Computed values

crystal & symmetry & case & method & remark & result \\
\hline
V3Pd22In7 & Fmmm & interstitial C & DFT-r2SCAN & - & C binding energy (one added atom) 0.91 eV; V(host + one C atom) − V(host) 5.0 Å³; Δμ_tot of the cell upon incorporation of a single C atom 3.34 Bohr magnetons \\
LaNi4Si & Cmmm & carbon at an interstitial site (C(i)) & DFT-r2SCAN & - & C binding energy (one added atom) -0.90 eV; V(host + one C atom) − V(host) 12.9 Å³; Δμ_tot of the cell upon incorporation of a single C atom 0.00 Bohr magnetons \\
Ti3Pd5In & P4/mmm & carbon at an interstitial site (C(i)) & DFT-r2SCAN & - & C binding energy (one added atom) 1.88 eV; V(host + one C atom) − V(host) 8.3 Å³; Δμ_tot of the cell upon incorporation of a single C atom -0.01 Bohr magnetons \\
TaNi12Si3 & Im-3m & carbon at an interstitial site (C(i)) & DFT-PBEsol & - & C binding energy (one added atom) -1.81 eV; V(host + one C atom) − V(host) 8.8 Å³; Δμ_tot of the cell upon incorporation of a single C atom 0.00 Bohr magnetons \\
HfTi4Ni15 & P63/mmc & interstitial C & DFT-r2SCAN & - & C binding energy (one added atom) -1.49 eV; V(host + one C atom) − V(host) 9.0 Å³; Δμ_tot of the cell upon incorporation of a single C atom 0.00 Bohr magnetons \\
La15Pt44B16 & P4 & carbon at an interstitial site (C(i)) & DFT-r2SCAN & - & C binding energy (one added atom) 1.10 eV; V(host + one C atom) − V(host) -1.2 Å³; Δμ_tot of the cell upon incorporation of a single C atom 0.00 Bohr magnetons \\
Nb6Ni16Ge3As4 & R-3m & carbon at an interstitial site (C(i)) & DFT-r2SCAN & - & C binding energy (one added atom) 2.74 eV; V(host + one C atom) − V(host) 1.1 Å³ \\
PrPt5 & P6/mmm & carbon at an interstitial site (C(i)) & DFT-r2SCAN & 4f moments left out & C binding energy (one added atom) -2.24 eV; V(host + one C atom) − V(host) 16.8 Å³; Δμ_tot of the cell upon incorporation of a single C atom 0.00 Bohr magnetons \\
RuPt4 & R-3m & carbon at an interstitial site (C(i)) & DFT-r2SCAN & - & C binding energy (one added atom) -1.31 eV; V(host + one C atom) − V(host) 7.7 Å³ \\
Ta6Ni16Ge3As4 & I4/mmm & carbon at an interstitial site (C(i)) & DFT-r2SCAN & - & C binding energy (one added atom) 2.53 eV; V(host + one C atom) − V(host) 0.8 Å³; Δμ_tot of the cell upon incorporation of a single C atom 0.00 Bohr magnetons \\
TbNi3GaB & P6/mmm & carbon at an interstitial site (C(i)) & DFT-r2SCAN & in a cell of 12 atoms & C binding energy (one added atom) -1.47 eV; V(host + one C atom) − V(host) 8.7 Å³ \\
NbNi4As2 & P42/mnm & interstitial C & DFT-r2SCAN & - & C binding energy (one added atom) -2.04 eV; V(host + one C atom) − V(host) 8.6 Å³; Δμ_tot of the cell upon incorporation of a single C atom 0.00 Bohr magnetons \\
Ti5TaPd8 & Pmmm & carbon at an interstitial site (C(i)) & DFT-r2SCAN & - & C binding energy (one added atom) 2.00 eV; V(host + one C atom) − V(host) 5.1 Å³; Δμ_tot of the cell upon incorporation of a single C atom 0.00 Bohr magnetons \\
La9Pt26B10 & I4mm & interstitial C & DFT-r2SCAN & - & C binding energy (one added atom) 1.53 eV; V(host + one C atom) − V(host) 3.6 Å³; Δμ_tot of the cell upon incorporation of a single C atom 0.00 Bohr magnetons \\
MgNi4As2 & P42/mnm & interstitial C & DFT-r2SCAN & - & C binding energy (one added atom) -1.93 eV; V(host + one C atom) − V(host) 12.9 Å³; Δμ_tot of the cell upon incorporation of a single C atom 0.00 Bohr magnetons \\
TaPd & P4/nmm & interstitial C & DFT-r2SCAN & - & C binding energy (one added atom) -0.56 eV; V(host + one C atom) − V(host) 7.4 Å³; Δμ_tot of the cell upon incorporation of a single C atom 0.00 Bohr magnetons \\
Ti6TaPd9 & Fmmm & interstitial C & DFT-r2SCAN & - & C binding energy (one added atom) 2.36 eV; V(host + one C atom) − V(host) 4.4 Å³; Δμ_tot of the cell upon incorporation of a single C atom 0.00 Bohr magnetons \\
HfNi4Si2 & P4_2/mnm & carbon at an interstitial site (C(i)) & DFT-r2SCAN & - & C binding energy (one added atom) -1.72 eV; V(host + one C atom) − V(host) 8.1 Å³; Δμ_tot of the cell upon incorporation of a single C atom 0.00 Bohr magnetons \\
ScNi4Sn & F-43m & carbon at an interstitial site (C(i)) & DFT-r2SCAN & - & C binding energy (one added atom) -1.56 eV; V(host + one C atom) − V(host) 10.2 Å³; Δμ_tot of the cell upon incorporation of a single C atom 2.12 Bohr magnetons \\
ScCo3B2 & P6/mmm & carbon at an interstitial site (C(i)) & DFT-r2SCAN & - & C binding energy (one added atom) -1.08 eV; V(host + one C atom) − V(host) 3.9 Å³; Δμ_tot of the cell upon incorporation of a single C atom 0.70 Bohr magnetons \\
Zr9Ta3Pd32Al14 & Cmm2 & carbon at an interstitial site (C(i)) & DFT-r2SCAN & - & C binding energy (one added atom) 2.14 eV; V(host + one C atom) − V(host) 0.9 Å³; Δμ_tot of the cell upon incorporation of a single C atom 0.00 Bohr magnetons \\
TaNi12Ge3 & P4/mmm & interstitial C & DFT-r2SCAN & - & C binding energy (one added atom) -1.60 eV \\